Simulation summary

When MeOH adsorbed on chlorinated α-Al2O3(0001), with 5.1 terminal Cl and 5.1 bridging OH per nm² (associative (non-dissociative) adsorption at 0.73 nm⁻²) is calculated with r2SCAN+rVV10, the E_def(surface) is 0.93 eV, the energy cost of distorting the adsorbate from its free geometry to its adsorbed geometry is 0.07 eV, the ΔE_int of the deformed adsorbate and slab is -2.01 eV, the dispersion component of the adsorption energy from the nonlocal correlation functional is -0.26 eV, the zero-point vibrational energy difference upon adsorption is 0.10 eV and the highest harmonic wavenumber of the adsorbate is 3562 cm⁻¹.
We ran r2SCAN+rVV10 on B2H6 on an a-HfO2 slab with a surface density of 6.7 F per nm² (associative (non-dissociative) adsorption at 0.84 nm⁻²) (remark: one small patch, and a learned potential made the glass; the surface is metastable, as it has a lower form) and found that its E_def(surface) is 0.05 eV, its energy cost of distorting the adsorbate from its free geometry to its adsorbed geometry is 0.03 eV, its ΔE_int of the deformed adsorbate and slab is -0.65 eV and its dispersion component of the adsorption energy from the nonlocal correlation functional is -0.29 eV.